With DFT (PBE), we obtain for tetragonal SnTaSr$_{2}$O$_{6}$ (P4/mmm) (remark: doubtful) a density of states within about 0.2 eV of the Fermi level of 0.114 states/eV per atom.